First-principles data

crystal & symmetry & case & theory & remark & result \\
\hline
Sn$_{2}$SiGe$_{3}$ & I$\bar{4}$m2 & - & LDA & - & density of states within about 0.2 eV of the Fermi level 0.045 states/eV per atom \\
LaCo$_{2}$Zn$_{5}$ intermetallic & Immm & (010) slab, 7.2 Å thin film & BEEF-vdW & doubtful & density of states within about 0.2 eV of the Fermi level 0.594 states/eV per atom \\
ScNi$_{2}$Al$_{2}$ intermetallic & P4/nmm & (100) slab, 5.7 Å thin film & PBEsol & - & density of states within about 0.2 eV of the Fermi level 0.772 states/eV per atom \\
neptunium sulfide (NpS$_{2}$) & P4/nmm & - & PBEsol+SOC & - & density of states within about 0.2 eV of the Fermi level 1.741 states/eV per atom; largest spin moment on one atom 3.084 μB; largest orbital moment on one atom, in size 2.671 μB \\
calcium copper arsenide (CaCuAs) & P$\bar{6}$m2 & (11$\bar{2}$0) slab, 8.1 Å thin film & PBEsol & - & density of states within about 0.2 eV of the Fermi level 0.155 states/eV per atom \\
hafnium zirconium bismuth arsenide (Hf$_{3}$ZrBi$_{2}$As$_{2}$) & P3m1 & - & PBEsol & - & density of states within about 0.2 eV of the Fermi level 0.249 states/eV per atom; shear modulus (Hill average) 57.94 GPa; Young's modulus (Hill average) 148.5 GPa; elastic constant C11 158.3 GPa; elastic constant C12 81.71 GPa; elastic constant C13 92.35 GPa \\
Pt$_{2}$AgGa$_{2}$ intermetallic & P4/mbm & (100) slab, 11.1 Å thin film & HSE06 & - & density of states within about 0.2 eV of the Fermi level 0.257 states/eV per atom \\
BaPb3 & - & (0001) film, about 14 Å thick, with In for the outermost Pb & HSE06 & - & density of states within about 0.2 eV of the Fermi level 0.681 states/eV per atom \\